DFT results

FeZr2HfSc3Te2 (Pm, monoclinic) was studied in DFT (PBEsol) (remark: doubtful: it includes the strain energy of another functional's geometry), where its ΔEf equals -0.6 eV atom⁻¹.